Calculated properties

crystal, symmetry, system, method, remark, result
"SiClF/RuSi(110) (CsCl-type, Ru/Si-terminated)", -, -, rev-vdW-DF2, -, minimum bond length from adsorbed-species silicon to surface ruthenium 2.42 Å; minimum Si(ads)-Si(surf) bond distance 2.91 Å; adsorbate F–Si bond length 1.62 Å; adsorbate Si–Cl bond length 2.08 Å
magnesium fluoride, "P4_2/mnm, no. 136", "cleavage along the (101) plane, rutile structure, cleaved between atomic layers 1.00 Å apart, both surfaces F-terminated", DFT (r2SCAN), not checked against measurements, "ideal work of separation to form two surfaces relaxed with (1×1) periodicity 1.83 J/m²; rigid decohesion energy (sum over both surfaces, no relaxation) 2.15 J/m²; ideal cleavage strength (rigid separation) 17.9 GPa; crack opening at the maximum of the traction–separation curve 0.41 Å; unrelaxed cleavage energy per broken bond 0.85 eV"
α-quartz silica, -, "complex of B substituting for Si and Ge substituting for Si, charge -1, atom: B with 4 O at 1.47 to 1.49 Å, part of the defect", PBEsol ΔSCF on r2SCAN geometries, "such values missed their lab check, which had only other elements", B 1s binding energy minus that of boron substituting for silicon in charge state -1 -0.05 eV
an adatom of Ag on free-standing monolayer 2H-WS2, -, -, hybrid DFT (HSE06), not checked against measurements, binding energy of the free neutral atom to the sheet (positive if bound) 0.23 eV
"the aqueous conversion of [Ni(CH2N5)(OH)(H2O)4] (octahedral, triplet, ligand bound by 1 ring N) to [Ni(CH2N5)(OH)(H2O)3] (trigonal bipyramidal, triplet, ligand bound by 1 ring N)", -, "balanced by liquid water; ligand, in any protonation state: 5-aminotetrazolate", r2SCAN-D4/SMD//B3LYP-D4 with no outer waters, not checked against measurements, change in standard Gibbs free energy at 25 °C 16.8 kJ mol⁻¹
elementary step Ti(CH3)Cl3(ads) + H(ads) → Ti(CH3)Cl2(ads) + HCl(ads) on C54-TiSi2(111) with Si termination, -, -, optB88-vdW//rev-vdW-DF2, the same calculation in rev-vdW-DF2 missed its lab check, activation barrier with respect to the separately adsorbed reactants 1.58 eV
vacuum-separated HfO2 (001) slab containing 6 cation planes and constructed from the tetragonal structure (space group P42/nmc), -, "top and bottom surfaces each with 1 HCl added per 25 Å², Miller indices of the 3.6 × 3.6 × 5.2 Å cell", r2SCAN+rVV10, "not checked against measurements; the film left that phase as it relaxed, and what it became depends on the search", "surface excess energy per unit area relative to the parent crystal and gaseous HCl at 0 K, averaged over both sides 0.389 J/m²; total energy referenced to the bulk monoclinic (P21/c) crystal and isolated HCl molecules at T = 0 K 230.7 meV per cation; ΔE_ads per HCl vs. the bare slab (exothermic if negative) -2.198 eV"
gaseous Hf(OMe)4(NCMe), -, name: (acetonitrile)tetramethoxohafnium, ωB97M-V//ωB97X-D3(BJ), -, O 2p weight in the hole orbital created by vertical ionization 79 %; H 1s weight in the hole orbital created by vertical ionization 14 %; C 2p weight in the hole orbital created by vertical ionization 5 %; √⟨r²⟩ of the orbital emptied upon vertical ionization 2.2 Å
HfSiO4, I41/amd, interstitial P, hybrid DFT (HSE06), a lower state may be missing; an unsure finite-size correction; the host's gap may be too narrow; this method missed its lab check, transition level ε(5+/3+) measured from the VBM 2.66 eV; transition level ε(5+/3+) measured down from the CBM 4.55 eV
N2O* decomposition to NO* + N* over Ru(0001) in the presence of coadsorbed ethylcyclopentadienyl (EtCp) at 1.9 nm⁻², -, supercell area of 1.59 nm², optB88-vdW//rev-vdW-DF2, not checked against measurements, reaction energy for separately adsorbed reactants and products -1.90 eV
beta-silicon nitride, -, "complex of Mg substituting for Si and P substituting for Si, charge -1, atom: P with 4 N at 1.57 to 1.68 Å, part of the defect", r2SCAN ΔSCF, "such values missed their lab check, which had only other elements", "P 2p binding energy minus that of phosphorus substituting for silicon in charge state +1 -1.42 eV; P 2p BE shift due to initial-state effects, relative to the P-on-Si defect at q = +1 -1.45 eV; final-state contribution to the P 2p core-level shift relative to P on the Si site in charge state +1 0.03 eV"
amorphous InGaZnO4 with a low mass density of 4.75 g cm⁻³, -, "O atom (bonded to 1 In, 1 Ga and 1 Zn; 2.72 Å from the defect) at an O vacancy (charge 0; the missing O was bonded to 2 In, 1 Ga and 1 Zn; nearest metals Zn at 1.8 Å, Ga at 1.9 Å, In at 2.6 Å, In at 2.6 Å and Ga at 3.3 Å)", LAK on r2SCAN geometries, "such values missed their lab check; a learned potential made the glass; the sign means little, as η is near 1", electric quadrupole coupling constant C_Q of the O-17 nucleus -3.72 MHz
reaction Ti(CH3CH(CH3)O)4* → Ti(CH3CH(CH3)O)3(CH3C(CH3)O)* + H* on Al-terminated Al3Ti(110) precovered with 5.9 CH3 per nm², -, supercell area of 1.87 nm², r2SCAN+rVV10//rev-vdW-DF2, "the same calculation in rev-vdW-DF2 missed its lab check on clean surfaces' barriers; the barrier may be too low, as DFT didn't follow the whole path; it binds differently on the clean surface", "TS energy shift, covered minus clean surface, gas-referenced 2.22 eV"
"loss of one Cl atom from adsorbed AlHCl2 to the Co(0001) surface, leaving AlHCl* and Cl*", -, -, harmonic transition-state theory on rev-vdW-DF2, this method missed its lab check on barriers; the path may not begin at the reactant's pose, "log10 kb (s⁻¹ per site, unit coverages) at 300 °C 12.0; log10 γ at 300 °C, γ = reaction probability per gas-surface collision 0.0"
pristine Ir(111), -, "surface Ir atom (bonded to 9 Ir, and to Si of the adsorbate; 0.1 Å above the adsorbate-free surface's top heavy atom) beside intact adsorbed SiHCl3, θ = 0.98 nm⁻²", r2SCAN on r2SCAN+rVV10 geometries, "partly dissociated, with a bond stretched by over 18%; at best metastable, as a reacted form is lower", "ground-state q_Bader(Ir) -0.53 e; final-state partial charge on Ir from Bader analysis, including the charge of the core hole -0.66 e"
bare Mo(110) surface, -, "MoCl5 adsorbed on a full inhibitor layer of aniline (bound by aniline → C6H6N* + ½ H2; 2.6 per nm²), less one molecule per cell,, surface cell area 1.54 nm²", r2SCAN+rVV10, -, minimum interatomic distance between Cl of the adsorbed molecule and Mo of the substrate surface 2.48 Å; shortest Mo(molecule)–Mo(surface) distance 2.53 Å; Mo height of the precursor above the pristine layer's top heavy atom -0.2 Å; sum of the Bader net atomic charges over the adsorbed molecule -2.05 e
NbCl3* → NbCl2* + Cl* on the Si-terminated NbSi2(10-12) surface, -, -, RPBE//rev-vdW-DF2, the surface itself rearranges, Ea from the adsorbed reactant 0.41 eV
interstitial hydrogen near the interface between amorphous HfO2 and the underlying amorphous InGa3Zn2O8, -, "depth of 3.8 Å in amorphous HfO2 from interface 2, 1 O neighbor(s) in charge state +1, 3 Hf neighbor(s) in charge state -1", DFT (r2SCAN), one site in one model; one charge is only metastable; includes a wider rearrangement of the stack; the same calculation in HSE06 missed its lab check, defect level (+1/-1) above EV of a-InGa3Zn2O8 2.75 eV
Si(111) slab with every first-layer Si terminated by a single OH, -, surface Si atom (bonded to 4 Si; 2.4 Å below the surface's top heavy atom; one of 9 alike), r2SCAN ΔSCF on r2SCAN+rVV10 geometries, an idealized termination, vacuum-referenced Si 2p3/2 core-level binding energy calibrated against one experimental peak 103.34 eV; Si 2p3/2 chemical shift referenced to the substrate's own Si 2p3/2 line -0.28 eV; initial-state contribution to the substrate-referenced silicon 2p3/2 binding-energy shift -0.41 eV; Si 2p3/2 core-level shift from the substrate line (final-state part only) 0.13 eV
the reaction Al(C2H5)(Cp)* → Al(Cp)* + C2H5* on Al-terminated θ-CuAl2(001), -, -, harmonic transition-state theory on optB88-vdW//rev-vdW-DF2, the same calculation in rev-vdW-DF2 missed its lab check on barriers; a bond is so stretched that an adsorbate may be little more than its pieces; the path may not begin at the reactant's pose, log10 kf(200 °C) in s⁻¹ 7.7; log10 kf(300 °C) in s⁻¹ 8.4; log10 kf(400 °C) in s⁻¹ 8.9
polar orthorhombic (Pca21) Hf0.25Zr0.75O2 with Y on 12.5% of the cation sites and compensating vacancies on 3.12% of the O sites, -, "stress-free, one quasi-random Zr21Hf7Y4O62 cell, single domain, axis 1 the long one and 3 along the polarization as counted from fluorite", DFT (LDA), not checked against measurements; a more distorted form of the stress-free polar phase is lower, elastic tensor component C44 57 GPa; elastic tensor component C55 63 GPa; elastic tensor component C66 99 GPa
reaction 4 CuAl2(s) + AlH3(N(CH3)3)(g) → Al4C3(s) + 4 CuAl(s) + AlN(s) + 6 H2(g), -, -, r2SCAN+rVV10//rev-vdW-DF2, "this method missed its lab check, putting depositions too far uphill", "electronic contribution to the reaction energy -3.40 eV; Gibbs reaction energy at 200 °C, all gases at 1 bar each -6.79 eV; Gibbs reaction energy at 300 °C, all gases at 1 bar each -7.28 eV; Gibbs reaction energy at 400 °C, all gases at 1 bar each -7.78 eV"
gaseous TaMe3, -, name: trimethyltantalum, ωB97X-D3(BJ), a ground state's spin is unsure, Ta(center)–C(ligand) distance 2.122 Å; min ∠C-Ta-C 115 °; widest angle at tantalum between two Ta–C bonds 121 °
a-MoO3 surface (4.1 OH nm⁻²) representing the native oxide of molybdenum, -, "MoO2Cl2 adsorbed on a full inhibitor layer of 3-hexyne (bound by hexyne + H* → C6H11*; 2.7 per nm²), supercell area 1.46 nm², p_gas = 10 Pa", transition-state theory on optB88-vdW//r2SCAN+rVV10, not checked against measurements; one patch of a glass that a learned potential made; with estimated vibrations, "base-10 logarithm of the equilibrium fractional coverage of the intact adsorbate at 400 °C, without reactions -8.5"